Simulation summary

Crystal; Space group; Functional; Phonon-limited resistivity at 300 K along the best direction [μΩ cm]; Ratio of the highest to the lowest resistivity by direction; Phonon-limited resistivity at 77 K by Ziman's formula [μΩ cm]; Rise of the phonon-limited resistivity with temperature at 300 K [% per K]; Drude lifetime of the electrons at 300 K [fs]; Plasma energy in PBEsol [eV]
Ti6GaSb; Pm-3; DFT (PBEsol); 100.30; 1.00; 14.88; 0.365; 4.3; 3.37